DFT results

bare Ru(0001) slab, surface Ru atom (bonded to H and 9 Ru; level with the adsorbate-free surface's top heavy atom; one of 2 alike) beside reacted SiH2 (split into SiH (on Ru) and H (on Ru)), coverage = 0.99/nm2 by RPBE ΔSCF on r²SCAN+rVV10 geometries (remark: its lab check passed, but had no case like this; other products may be lower) → core-level Ru 3d5/2 binding energy (from the Fermi level, calibrated to one measured line) 279.68 eV, core-level Ru 3d5/2 binding-energy shift (relative to the substrate's own line) -0.31 eV
an interstitial O2 molecule in amorphous In-Ga-Zn oxide (In:Ga:Zn = 5:1:3), at a site beside a void where it rests at charge 0 as a triplet O2 molecule, with O bonded to Zn at 2.40 Å, In at 2.62 Å, and O bonded to no metal, Fermi level at the conduction band minimum, against O2 gas by HISS (remark: a learned potential made the glass; not checked against measurements, and a related check on crystals missed; without dispersion; one site in one model) → formation energy (charge 0) 1.51 eV, formation energy (charge -1) 0.48 eV, formation energy (charge -2) -0.47 eV
monoclinic HfO2 [P21/c], P on O's site, charge 0, spin 1/2, on the O site with 3 Hf at a mean 2.08 Å, about C1 symmetry, nucleus: Hf with 6 O at 2.03 to 2.24 Å and 1 P at 2.75 Å, 2.75 Å from the atom with the most spin by PBEsol on HSE06 geometries (remark: this charge is never the stable one) → net spin on the atom (in its Voronoi cell) 0.036 electrons
a-SiO2 (4.1 OH/nm²), reaction O-H* + Ru(tmm)(CO)3 → O-Ru(CO)3(tmm·H)* (Ru(tmm)(CO)3 = tricarbonyl(trimethylenemethane)ruthenium) at a full inhibitor layer of CF3COOH (bound by CF3COOH + OH* → C2O2F3* + H2O; 3.4 per nm²), less one molecule per cell,, in-plane cell area 1.45 nm², pressure of the gas 10 Pa by transition-state theory on rev-vdW-DF2//r²SCAN+rVV10 (remark: not checked against measurements; from a constrained structure, not a true saddle; one patch of a glass that a learned potential made; the product can fall back, so it assumes a further step that takes 1 s; the slab has a lower form; with estimated vibrations) → log10 of the net rate per site in s⁻¹, ignoring competing reactions (150 °C) -14.5, log10 of the net rate per site in s⁻¹, ignoring competing reactions (250 °C) -14.4, log10 of the net rate per site in s⁻¹, ignoring competing reactions (350 °C) -14.4
amorphous In-Ga-Zn oxide (In:Ga:Zn = 1:3:2), O atom (bonded to 2 In and 1 Ga at 1.82 to 2.10 Å), defect-free, quenched sample 1 by r²SCAN with semicore states (remark: such values missed their lab check; a learned potential made the glass) → quadrupole coupling C_Q of ¹⁷O 5.35 MHz
InGaZnO4 [P2/m], Mg on Zn's site next to interstitial O, with its cations ordered, in its lowest form at each charge by r2SCAN (remark: the supercell may bias an open shell's anisotropy; not checked against measurements) → slope of the formation energy with tensile biaxial strain in the (001) plane (charge +1, Fermi level at the valence band top) -19 meV/%, slope of the formation energy with tensile strain under uniaxial stress along [100] (charge +1, Fermi level at the valence band top) -17 meV/%
coincidence interface of Si-terminated CoSi2(111) with Ti(0001), near-coincidence match 7:12, rotated through 10.9°, Ti layer strained in plane by -2.2% and -2.2% by PBEsol (remark: the same calculation in r2SCAN missed its lab check; an idealized interface; the partner has distorted; the interface was relaxed in a higher electronic state; its electronic or magnetic state is unsure) → work of adhesion 4.35 J/m²
adsorbate-free Co(0001) surface, ordered monolayer of the phosphonic acid C12H27O3P (R-PO(OH)2 → RPO3* + H2, R = dodecyl), 3.81 molecules per square nanometre, with 1 in the computational cell by r²SCAN+rVV10 on rev-vdW-DF2 geometries (remark: this kind of calculation missed its lab check; such changes were mostly too negative) → change in work function on coating -0.81 eV
ligand loss from Al(CH3CH(CH2)CH3)2I* to give Al(CH3CH(CH2)CH3)I* and CH3CH(CH2)CH3* on aluminum-terminated γ-TiAl(110) by RPBE//rev-vdW-DF2 → activation barrier from the adsorbed reactant 0.00 eV, energy of the transition state relative to the gas-phase reactant -0.07 eV
the gas-phase reaction Ru(chd)(CO)2 + cyclo[NHSiH2NHSiH2] → RuH(cyclo[NSiH2NHSiH2])(chd)(CO)2, second reactant: a molecular model of a silazane ring of two Si; surface modeled: silicon nitride; chd: 1,3-cyclohexadiene by PBE0-D3(BJ)//ωB97X-D3(BJ) (remark: not checked against measurements; a structure keeps a stray imaginary mode) → activation enthalpy at 298 K (from separated reactants, singlet path) 65.7 kJ/mol
CH3O on ethylbenzene-modified Mo(110) (1.7 ethylbenzene molecules nm⁻²), 1.75 nm² cell, PhEt: ethylbenzene by r²SCAN+rVV10//rev-vdW-DF2 (remark: the same calculation in rev-vdW-DF2 missed its lab check on clean surfaces; the search may have missed a lower arrangement of the layer) → formation energy (against CH4(g), H2O(g) and H2(g)) -0.34 eV
gaseous Ga(OEt)2, name: diethoxogallium by ωB97M-V//ωB97X-D3(BJ) → Ga 4s share of the orbital emptied by vertical ionization 37 %, O 2p share of the orbital emptied by vertical ionization 33 %, Ga 4p share of the orbital emptied by vertical ionization 17 %, share of the orbital emptied by vertical ionization that lies outside the free atoms' occupied shells 6 %, root-mean-square radius of the orbital emptied by vertical ionization 1.9 Å
Si(111) with one H on each top Si atom, etch step (*Si)GeF3 + HF(g) + H2O(g) → *SiH + GeF4(g) + H2O(g) (HF breaking the last Ge-Si back bond, with H2O as the proton's relay), A = 1.15 nm² per surface cell by transition-state theory on ωB97M-V//r²SCAN+rVV10 with a CCSD(T) cluster correction (remark: r2SCAN+rVV10 missed its lab check on barriers) → log10 of the rate constant of crossing the barrier in s⁻¹ (from the adsorbed state, 25 °C) -26.3, log10 of the rate constant of crossing the barrier in s⁻¹ (from the adsorbed state, 250 °C) -10.3, log10 of the rate constant of crossing the barrier in s⁻¹ (from the adsorbed state, 600 °C) -1.8
ordered Hf0.5Zr0.5O2 [#2], C_{i}, ordered alloy by r²SCAN with HSE06 band edges (remark: a further charge may be stable; a lower state may be missing) → highest stable charge 4 e, lowest stable charge 0.00 e
SiF2N(CH3)2* → SiFN(CH3)2* + F* step on the Si-terminated RhSi(011) slab (MnP prototype, axes b < a < c) by harmonic transition-state theory on r²SCAN+rVV10//rev-vdW-DF2 (remark: the same calculation in rev-vdW-DF2 missed its lab check on barriers) → log10 of the forward rate constant in s⁻¹ (200 °C) 4.8, log10 of the forward rate constant in s⁻¹ (300 °C) 6.2, log10 of the forward rate constant in s⁻¹ (400 °C) 7.2, log10 of the backward rate constant in s⁻¹ (300 °C, per site at unit coverages) 6.0
the reaction SiH2N(C(CH3)(NCH(CH3)2))(CH(CH3)2)* → SiHN(C(CH3)(NCH(CH3)2))(CH(CH3)2)* + H* on Ni/Si-terminated NiSi(010) (axes b < a < c) by r²SCAN+rVV10//rev-vdW-DF2 (remark: the same calculation in rev-vdW-DF2 missed its lab check) → activation barrier from the adsorbed reactant 0.44 eV
decomposition of adsorbed CH3N(CH2)CHO to adsorbed CH3NCHO and adsorbed CH2 on the Cu(111) surface by RPBE//rev-vdW-DF2 (remark: not checked against measurements) → reaction energy (each species adsorbed separately) 0.47 eV
an isolated pair of neutral F and As atoms, lowest electronic state found, head-on collision, by centre-of-mass energy by scalar-relativistic CCSD(T) (remark: not checked against measurements) → distance of closest approach (at 1 eV) 1.334 Å, distance of closest approach (at 3 eV) 1.288 Å, distance of closest approach (at 10 eV) 1.183 Å, distance of closest approach (at 30 eV) 1.036 Å, distance of closest approach (at 100 eV) 0.837 Å, distance of closest approach (at 300 eV) 0.627 Å
β-Si3N4(0001) with 6.0 OH/nm² and 6.0 NH/nm², reaction Ru(acac)2(CO)2 → Ru(acac)2(CO)* + CO (Ru(acac)2(CO)2 = bis(acetylacetonato)dicarbonylruthenium), slab cell with a surface area of 1.50 nm² by rev-vdW-DF2//r²SCAN+rVV10 (remark: not checked against measurements; the slab has a lower form) → reaction energy (from the separated reactants to the adsorbed products) 0.52 eV, reaction energy (from the separated reactants to the separated products) 0.70 eV, desorption energy of the gaseous product 0.18 eV
a vacancy of Se beside a vacancy of Se in the same plane in free-standing monolayer 2H-MoSe2 by r²SCAN+rVV10 → most stable charge with Fermi level in mid gap 0.00 e
La3Os [#62], r2SCAN cell and atomic positions, with b > a > c by PBEsol + Boltzmann transport with a constant mean free path (remark: the same calculation in r2SCAN missed its lab check) → apparent carrier density from the size of the mean Hall coefficient at 295 K 1.03 ×10²² cm⁻³, Hall mobility at 295 K per nm of mean free path 1.99 cm²/(V s)
W(110) (clean surface), Mo(CO)6 adsorbed on a full inhibitor layer of pyrrole (bound by pyrrole → C4H4N* + ½ H2; 4.7 per nm²), less one molecule per cell,, in-plane cell area 1.48 nm², pressure of the gas 10 Pa by transition-state theory on rev-vdW-DF2//r²SCAN+rVV10 (remark: not checked against measurements; with estimated vibrations) → log10 of the equilibrium fractional coverage by the intact molecule, ignoring reactions (250 °C) -8.0
gas-phase dissociative electron attachment e⁻ + HfCl2(OiPr) → HfCl(OiPr) + Cl⁻ by ωB97M-V//ωB97X-D3(BJ) (remark: not checked against measurements; the spin-orbit correction may lower a closed shell slightly too much) → thermochemical threshold energy at 0 K 1.44 eV
thermal ALD of NiAl on Al/Ni-terminated NiAl(110) from Ni(acac)2, then Al(CH3)3, doses: 10 Pa for 2 s then 100 Pa for 10 s, with 5 s purges, acac: acetylacetonate by a mean-field microkinetic model on r²SCAN+rVV10//rev-vdW-DF2 (worse than guessing on published processes) (remark: this model missed its lab check; the model has no sink for the precursor's carbon, so any that stays limits growth; no growth of NiAl, with solid C favoured; that may be false, as this functional puts deposition too far uphill) → net Al growth per cycle (200 °C) 0.00 atoms/nm², net Ni growth per cycle (200 °C) 0.00 atoms/nm²
Pca2₁ HfO2 with In on 12.5% and Ta on 12.5% of the cation sites, no applied stress, one quasirandom Hf24In4Ta4O64 supercell, single-domain homogeneous reversal by way of the T phase (P4_2/nmc) by PBEsol (remark: not checked against measurements; the tetragonal structure is no minimum here, so the path may pass by others) → switching barrier 70.7 meV per formula unit, energy of the reversed state relative to the start, with the dopants left in place 0.2 meV per formula unit, spontaneous polarization (half the charge switched along c) 53.3 μC/cm²
gas-phase ion-pair dissociation e⁻ + YH2(OH) → YH(OH)⁺ + H⁻ + e⁻ by ωB97M-V//ωB97X-D3(BJ) (remark: not checked against measurements) → thermochemical threshold energy at 0 K 8.14 eV
2H-WS2 (P63/mmc) with Br on 2.08% of the S sites (7.7×10²⁰ cm⁻³), bulk layered crystal, periodic array of neutral dopants, at the undoped r2SCAN+rVV10 lattice, no spin-orbit coupling by LAK on r²SCAN+rVV10 geometries (remark: not checked against measurements; its carriers are neither clearly free nor bound) → shift of the valence band edge on doping (aligned at the host's cores) -0.030 eV, spectral weight kept by the valence band edge 99 %, share of the valence band edge on Br 0.2 %, spin splitting of the valence band edge (minority minus majority) 0.027 eV, shift of the conduction band edge on doping (aligned at the host's cores) -0.087 eV, spectral weight kept by the conduction band edge 89 %
Ti [P63/mmc], randomly placed Al atoms on Ti sites, 12.0 per 100 lattice sites by PBEsol → density of states at the Fermi level 0.96 states/(eV atom)
Ta2Se8I [#97], cell and coordinates from the r²SCAN meta-GGA by r²SCAN + SOC (remark: without dispersion, so weakly bound layers or chains may lie too far apart) → ballistic conductance per area (across the (001) plane) 0.116 ×10¹⁵ S/m², ballistic conductance per area (across the (100) plane) 0.00992 ×10¹⁵ S/m², ballistic conductance per area (across the (110) plane) 0.0110 ×10¹⁵ S/m², ballistic conductance per area (across the (101) plane) 0.0700 ×10¹⁵ S/m², ballistic conductance per area (across the (111) plane) 0.0547 ×10¹⁵ S/m²
threefold-coordinated C atom with one dangling bond and three Si neighbours, near the interface between Al2O3 and 4H-SiC(0001), 1.0 Å into the 4H-SiC from interface 2, the C face, (000-1), of 4H-SiC against Al2O3, total charge +1, reaction: among the atoms of C-H + H on an anion, a step that breaks C-H, O-Al and O-H and forms C-H, O-H and Al-O by r2SCAN (remark: one path at one site in one model; not checked against measurements) → energy of the initial state relative to the neutral dangling bond alone, H2 in the gas and a hole at the valence edge of 4H-SiC -2.30 eV, energy of the final state relative to the neutral dangling bond alone, H2 in the gas and a hole at the valence edge of 4H-SiC -1.81 eV
the gas-phase ion-pair formation e⁻ + AlMe2(NEt2) → AlMe2⁻ + NEt2⁺ (rearranged) + e⁻ by B2GP-PLYP-D3(BJ)//ωB97X-D3(BJ) (remark: not checked against measurements) → thermochemical threshold energy at 0 K 8.30 eV
hafnium-doped zinc blende GaN, 12.5% of cation sites, with vacancy compensation on 4.17% of cation sites, zero stress, one Ga40Hf6N48 special quasirandom structure (SQS) by LDA (remark: the same calculation in HSE06 missed its lab check) → calculated band gap (counting any defect levels) 1.44 eV